Calculated properties

Task: estimate the N12-SX result for the (100) surface of CsLiCdTe2 [I-4m2] (6.9 Å film).
Answer: calculated bandgap 2.06 eV

Task: estimate the r2SCAN result for the (0001) surface of Pt7Ag2 [P-31m] (20.7 Å film).
Answer: calculated bandgap 0.00 eV